Calculated properties

a-InGaZnO4 model prepared by cooling at 3 K/ps, Ga atom (bonded to 4 O; 3.03 Å from the defect) (the higher in shift of 2 such) at an O vacancy (charge +2; the missing O was bonded to 1 In, 1 Ga and 1 Zn; nearest metals Zn at 2.3 Å, Zn at 2.8 Å, Ga at 3.0 Å, Ga at 3.0 Å and In at 3.2 Å) by DFT (r2SCAN) (remark: not checked against measurements; a learned potential made the glass; without the cell's charged background, about 0.2 eV higher per unit of positive charge; with the core hole its sign may differ) => ΔEB(Ga 1s, initial state) with respect to the pristine-film Ga average 0.26 eV, Ga 1s binding energy shift in the initial-state approximation, relative to the same atom without the defect -0.01 eV